Calculated properties

With rev-vdW-DF2, we obtain for the loss of one I atom from adsorbed Al(CH3)I2 to the Mo(111) surface, leaving Al(CH3)I* and I* (remark: this method puts whole depositions too far uphill) a reaction energy (each species adsorbed separately) of -0.56 eV.
With rev-vdW-DF2, we obtain for HCO_ad → CO_ad + H_ad on the (010) facet of ScSi terminated by both Sc and Si (axis lengths c < a < b) (remark: not checked against measurements; the program warned about an electronic state) a reaction energy (each species adsorbed separately) of 0.04 eV.
With optB88-vdW//rev-vdW-DF2, we obtain for the loss of one O atom from adsorbed RhO(CH2CHCH2) to the Rh(111) surface, leaving Rh(CH2CHCH2)* and O* (remark: this method puts whole depositions too far uphill) a reaction energy (each species adsorbed separately) of -0.04 eV.
With HSE06-D3(BJ)//r²SCAN+rVV10, we obtain for the reaction N-H* + Ru(tmm)(CO)3 → N-Ru(CO)3(tmm·H)* (Ru(tmm)(CO)3 = tricarbonyl(trimethylenemethane)ruthenium) at a full inhibitor layer of butanal (bound by butanal → C4H8O*; 0.9 per nm²) on amorphous Si3N4 with 4.3×10¹⁴ cm⁻² NH2 and 4.3×10¹⁴ cm⁻² NH (1.16 nm² supercell) (remark: not checked against measurements; its edge-sharing tetrahedra may be unusually reactive; one patch of a glass that a learned potential made; the slab has a lower form) a reaction energy (from the separated reactants to the adsorbed products) of -0.38 eV.
With optB88-vdW//r²SCAN+rVV10, we obtain for the reaction aniline → aniline* (which only swaps a proton with the surface) on amorphous TiO2 film surface with an areal OH density of 4.1/nm² (1.46 nm² supercell) (remark: not checked against measurements; one patch of a glass that a learned potential made; other bonds change too; the step only swaps a proton, and leaves the molecule whole) a reaction energy (from the separated reactants to the adsorbed products) of -1.20 eV.
With optB88-vdW//r²SCAN+rVV10, we obtain for the reaction O-H* + MoCl5 → O-MoCl4* + HCl at a full inhibitor layer of bis(dimethylamino)dimethylsilane (bound by SiMe2(NMe2)2 + H* → SiC4H12N* + C2H7N; 1.8 per nm²) on amorphous Al2O3 with 7.2 OH per nm² (1.11 nm² cell) (remark: not checked against measurements; one patch of a glass that a learned potential made; the slab has a lower form) a reaction energy (from the separated reactants to the adsorbed products) of -1.01 eV and a reaction energy (from the separated reactants to the separated products) of -1.05 eV.
Calculations on the reaction Si-C + HF → Si-F + H-C of one molecule with one Si-C bond in amorphous Si42C10O64 cell representing H-free SiOC with 9 at.% C (avg. over 3 typical bond sites) with rev-vdW-DF2 on r²SCAN+rVV10 geometries (remark: the same calculation in r2SCAN+rVV10 missed its lab check on reaction energies; the glass is a bond-switching model) yield a reaction energy (from the free gas and the empty glass, negative if favourable) of 0.05 eV.
With ωB97M-V//r²SCAN+rVV10, we obtain for the reaction [C4H9S]* + Hf(NEtMe)4 → NEtMe* + [C4H9S]Hf(NEtMe)3 (Hf(NEtMe)4 = tetrakis(ethylmethylamido)hafnium) at a full inhibitor layer of butanethiol (bound by BuSH + OH* → C4H9S* + H2O; 3.3 per nm²) on amorphous HfO2 film surface with an areal OH density of 6.7/nm² (1.19 nm² supercell) (remark: not checked against measurements; one patch of a glass that a learned potential made) a reaction energy (from the separated reactants to the adsorbed products) of -0.64 eV and a reaction energy (from the separated reactants to the separated products) of 0.19 eV.
Calculations on the reaction [C2H5O]* + HfCl4 → Cl* + [C2H5O]HfCl3* at a full inhibitor layer of ethanol (bound by EtOH → C2H5O* + ½ H2; 5.7 per nm²), less one molecule per cell, on clean Ru(0001) surface (1.57 nm² supercell) with optB88-vdW//r²SCAN+rVV10 (remark: not checked against measurements; the separated products may be too high) yield a reaction energy (from the separated reactants to the separated products) of -0.82 eV.
Calculations on the reaction P2* → 2 P* on Ru/Si-terminated CsCl-type RuSi(110) with RPBE//rev-vdW-DF2 (remark: not checked against measurements) yield a reaction energy (each species adsorbed separately) of 0.18 eV.
With RPBE//rev-vdW-DF2, we obtain for the reaction CH3NCCH* → CH2NCCH* + H* on Al/Co-terminated CoAl(110) (remark: not checked against measurements) a reaction energy (each species adsorbed separately) of -0.06 eV.
Calculations on the reaction Hf(NMe2)4 → Hf(NMe2)3* + NMe2* (Hf(NMe2)4 = tetrakis(dimethylamido)hafnium) at a full inhibitor layer of butanal (bound by butanal → C4H7O* + H*; 3.8 per nm²), less one molecule per cell, on bare C54-TiSi2(001) (1.57 nm² cell) with rev-vdW-DF2//r²SCAN+rVV10 (remark: not checked against measurements; the inhibitors move aside, over an unknown barrier; the slab has a lower form) yield a reaction energy (from the separated reactants to the adsorbed products) of 0.66 eV.
Calculations on the reaction H2* + Cl* → HCl* + H* on Si-terminated MnP-type RhSi(011) (axes b < a < c) with RPBE//rev-vdW-DF2 (remark: not checked against measurements) yield a reaction energy (each species adsorbed separately) of 0.87 eV.
Calculations on the reaction IrO2* → IrO* + O* on Ir(111) with RPBE//rev-vdW-DF2 (remark: this method puts whole depositions too far uphill) yield a reaction energy (each species adsorbed separately) of -0.32 eV.
Calculations on Cl–H bond cleavage in adsorbed HCl, leaving Cl* and H*, on Al3Ta(110) with Al termination with optB88-vdW//rev-vdW-DF2 (remark: not checked against measurements) yield a reaction energy (each species adsorbed separately) of -1.34 eV.
With HSE06-D3(BJ)//r²SCAN+rVV10, we obtain for the reaction H(g) + H* → H2(g) (abstraction by a radical) at a surface Si atom on H/Si(001)-(2×1) with ε∥ = +3.0% (2.51 nm² surface cell) (remark: not checked against measurements) a reaction energy (from the separated reactants to the separated products) of -1.11 eV, a reaction energy (from the separated reactants to the adsorbed products, before desorption) of -1.15 eV and a desorption energy of the gaseous product of 0.04 eV.
With RPBE//rev-vdW-DF2, we obtain for the reaction CH3CH2C* → CH3CHC* + H* on Al-terminated RuAl(100) (remark: not checked against measurements) a reaction energy (each species adsorbed separately) of 0.09 eV.
Calculations on the reaction AlH(Cp)* → Al(Cp)* + H* on Al-terminated θ-CuAl2(001) with rev-vdW-DF2 (remark: this method puts whole depositions too far uphill) yield a reaction energy (each species adsorbed separately) of 0.24 eV.
With rev-vdW-DF2, we obtain for the reaction Ti(N(CH3)2)2(NH3)(Cp)* → Ti(N(CH3)2)2(Cp)* + NH3* on N/Ti-terminated TiN(100) (remark: this method puts whole depositions too far uphill) a reaction energy (each species adsorbed separately) of -1.19 eV.
Calculations on HCN* dissociation to CN* + H* on the Al3Sc(111) surface exposing both Al and Sc with rev-vdW-DF2 (remark: not checked against measurements; the surface itself rearranges) yield a reaction energy (each species adsorbed separately) of -0.07 eV.
With rev-vdW-DF2//r²SCAN+rVV10, we obtain for the reaction HfCp2Me2 → Hf(C5H5)2Me* + Me* (HfCp2Me2 = bis(cyclopentadienyl)dimethylhafnium) on bare Cu(111) (0.88 nm² cell) (remark: not checked against measurements) a reaction energy (from the separated reactants to the adsorbed products) of -0.49 eV.
Calculations on the etch step *CoBr + *Br → CoBr2(g) (the Co is an adatom, and takes Br from the terrace) on Co(0001) with 1.2 Br per nm² on its terrace (0.84 nm² cell) with r²SCAN+rVV10 (remark: not checked against measurements) yield a reaction energy (to the adsorbed products, before desorption) of 0.01 eV.
Calculations on the reaction MoH(Cp)* → MoH* + (Cp)* on Mo/N-terminated β-Mo2N(001) with optB88-vdW//rev-vdW-DF2 (remark: this method puts whole depositions too far uphill) yield a reaction energy (each species adsorbed separately) of 0.94 eV.
Calculations on the reaction TiF4* + AlH2* → AlH2F* + TiF3* on Al-terminated γ-TiAl(110) with optB88-vdW//rev-vdW-DF2 (remark: this method puts whole depositions too far uphill; a bond is so stretched that an adsorbate may be little more than its pieces) yield a reaction energy (each species adsorbed separately) of 0.42 eV.
With RPBE//rev-vdW-DF2, we obtain for AlH3F* → AlH3* + F* on the Al-terminated Al3Ti(110) surface (remark: this method puts whole depositions too far uphill) a reaction energy (each species adsorbed separately) of 0.15 eV.
Calculations on CH3CH(CH3)N* → CH3C(CH3)N* + H* on the Si-terminated NiSi2(111) surface with RPBE//rev-vdW-DF2 (remark: not checked against measurements) yield a reaction energy (each species adsorbed separately) of -0.58 eV.
With optB88-vdW//rev-vdW-DF2, we obtain for the reaction acac* → CH3CCHC(CH3)O* + O* on Si-terminated CoSi2(111) (acac: acetylacetonate) (remark: not checked against measurements) a reaction energy (each species adsorbed separately) of -0.12 eV.
Calculations on the reaction TaN* → Ta* + N* on N-terminated ε-TaN(10-11) with r²SCAN+rVV10//rev-vdW-DF2 (remark: this method puts whole depositions too far uphill) yield a reaction energy (each species adsorbed separately) of 1.41 eV.
Calculations on the etch step (*Ge)(*Si)SiCl2 → the surface without it + SiCl2(g) (SiCl2 leaving; once the site has reacted with 1 HCl) on Si0.5Ge0.5(100)-(2×1), with one Cl on each dimer atom (1.22 nm² cell) with HSE06-D3(BJ)//r²SCAN+rVV10 (remark: not checked against measurements; includes the strain of a crowded layer; one random arrangement of the alloy; the product is barely a minimum) yield a reaction energy (to the adsorbed products, before desorption) of 2.26 eV.
With RPBE//rev-vdW-DF2, we obtain for the loss of one Cl atom from adsorbed SiCl(CH3)3 to the Ni(111) surface, leaving Si(CH3)3* and Cl* (remark: not checked against measurements) a reaction energy (each species adsorbed separately) of -0.19 eV.
Calculations on SiCH3* + H* → CH4* + Si* on the silicon-terminated (10-12) surface of NbSi2 with r²SCAN+rVV10//rev-vdW-DF2 (remark: not checked against measurements) yield a reaction energy (each species adsorbed separately) of 0.78 eV.
With r²SCAN on r²SCAN+rVV10 geometries, we obtain for the reaction Si-Si + HF → Si-F + H-Si of one molecule with one Si-Si bond in amorphous SiOₓ with x = 1.75 (modelled as Si40O70) (lowest found in a search over such bonds) (remark: the same calculation in r2SCAN+rVV10 missed its lab check on reaction energies; the glass is a bond-switching model) a reaction energy (from the free gas and the empty glass, negative if favourable) of -1.85 eV.